First-principles data

formula & case & functional & remark & result \\
\hline
interstitial O near the amorphous-SiO$_{2}$-on-amorphous-InGaZnO$_{4}$ interface (model 2) & 6.3 Å into the amorphous InGaZnO4 from interface 2, bonded to 1 Ga + 1 In + 1 Zn at charge +2, bonded to 1 Ga + 1 In + 1 Zn at charge -2, Fermi level at the VBM of amorphous InGaZnO4, against O2 molecules & r2SCAN & one site in one model; the defect moves or rebonds away from this site; its depth differs with its charge; not checked against measurements & defect formation energy in charge state -1 1.85 eV \\
gas-phase ligand exchange between InHF$_{2}$ and AlH$_{3}$ to form InH$_{2}$F and AlH$_{2}$F & - & ωB97X-D3(BJ) & - & first reactant's reacting In–F bond length 1.94 Å; In–F Mayer bond order in the first reactant (reacting bond) 0.86; net charge on the In atom in reactant 1 by Hirshfeld partitioning 0.80 e; r(Al-H) for the reacting bond of reactant 2 1.59 Å; Al-H Mayer BO (reacting bond, reactant 2) 0.95; Al Hirshfeld charge (reactant 2) 0.49 e \\
elementary step *PF → *F + *P on Rh(100) & - & rev-vdW-DF2 & this method missed its lab check & barrier height from the adsorbed reactant to the transition state 1.37 eV \\
amorphous SiO2 with 4.1 OH per nm² & reaction O-H* + O-GeI3* → (O)2GeI2* + HI (later ligand exchange; following O-H* + GeI4 → O-GeI3* + HI; the grafted Ge is bonded to one O of the surface), 1.45 nm² cell & rev-vdW-DF2//r2SCAN+rVV10 & r2SCAN+rVV10 missed its lab check on barriers; one patch of a glass that a learned potential made & forward activation energy 1.45 eV; reverse activation energy from the adsorbed products 0.67 eV \\
clean m-HfO$_{2}$(001) & C atom (in C2H5; bonded to 3 H and C) of reacted AlEt3 (split into C4H10Al (on Hf and O) and C2H5 (on Hf)), coverage 0.95 per nm² & HSE06 ΔSCF on r2SCAN+rVV10 geometries & its lab check passed, but had no case like this; the surface is metastable, as it has a lower form; other products may be lower & binding energy E$_{b}$ of the carbon 1s level with respect to the vacuum level of the surface without adsorbates (calibrated to one measured line) 289.62 eV \\
short-circuited TiN(111)/Pca2_1-ZrO$_{2}$(001)/TiN(111) heterostructure with each electrode terminated by its Ti plane & 8 cation planes thick, rock-salt TiN strained to fit the film, abrupt single-domain model, polarization counted from cubic fluorite, with 1/2 O removed and 1/2 F added for each outermost cation at its top interface, polarized away from the top interface & TASK on r2SCAN+rVV10 geometries & not checked against measurements; a band edge is near the Fermi level in r2SCAN+rVV10, so carriers may spill into the film; electrons in the film probably pin an interface's barrier; a band edge is near the Fermi level in r2SCAN+rVV10, so carriers may spill into the film in the reference capacitor; electrons in the film probably pin an interface's barrier in the reference capacitor & electron barrier shift ΔΦ$_{e}$ at the upper interface (nonstoichiometric minus stoichiometric) -0.06 eV \\
surface reaction CH$_{3}$CH$_{2}$I_ads → CH$_{2}$CH$_{2}$I_ads + H_ads on Ir(111) with 4.8 × 10¹⁴ cm⁻² of preadsorbed I & 1.03 nm² cell & r2SCAN+rVV10//rev-vdW-DF2 & the same calculation in rev-vdW-DF2 missed its lab check on clean surfaces' barriers; the layer rearranges into a higher form than its reference, and a lower one may exist & barrier height from the adsorbed reactant to the transition state 0.93 eV; transition-state energy relative to the separately adsorbed products 0.98 eV; E$_{TS}$ relative to the gas-phase reactant 0.17 eV; coverage-induced shift of the transition-state energy from its clean-surface value, both relative to the gas phase 1.36 eV \\
single Ni adatom on Si(100)-(2×1), with one OH and one H on each dimer, and every OH on the same side of the row & - & transition-state theory on r2SCAN+rVV10 & this method missed its lab check on barriers; the search for paths was incomplete; it lies within the top layers, so is no ordinary adatom; the saddle lies beneath the surface & single-path hopping rate in the most favourable direction at 25 °C 0.31 s⁻¹; single-path hopping rate in the most favourable direction at 100 °C 140 s⁻¹; single-path hopping rate in the most favourable direction at 250 °C 140000 s⁻¹; single-path hopping rate in the most favourable direction at 400 °C 6.4e+06 s⁻¹ \\
O interstitial near the amorphous Al$_{2}$O$_{3}$/amorphous SiO$_{2}$ interface & 5.5 Å into the amorphous Al2O3 from interface 2, bonded to 1 O at charge +2, bonded to 2 Al at charge -2, Fermi level at the VBM of amorphous Al2O3, against O2 molecules & HSE06 & one site in one model; includes a wider rearrangement of the stack; not converged with the cell's size; not checked against measurements & defect formation energy in charge state +1 -1.40 eV; defect formation energy in charge state 0 0.21 eV \\
amorphous InZnO_x (In/Zn = 1/3) & Zn atom (bonded to 4 O; to 5 O without the defect; 2.28 Å from the defect) at an O vacancy (charge +2; the missing O was bonded to 1 In and 3 Zn; nearest metals Zn at 2.3 Å, In at 2.3 Å, Zn at 2.6 Å, Zn at 2.7 Å and Zn at 2.7 Å) & HSE06 on r2SCAN geometries & such values missed their lab check; a learned potential made the glass & electric quadrupole interaction constant C_Q(⁶⁷Zn) 15.7 MHz \\
clean monoclinic ZrO$_{2}$(001) surface & etch step *Zr + *OH + HCl(g) → *Zr-Cl + H2O(g) (HCl turning OH into H2O; once the site has reacted with 1 HCl), 1.07 nm² cell & r2SCAN+rVV10 & the reference surface relaxed to a lower form; the surface is metastable, as it has a lower form & new Zr-Cl bond length in the product 3.06 Å \\
the reaction CHCHCH* → C2H2* + CH* on Si/Ti-terminated C54-TiSi2(131) (axes a < b < c) & - & r2SCAN+rVV10//rev-vdW-DF2 & not checked against measurements & reaction energy at infinite separation of the adsorbed species -0.16 eV \\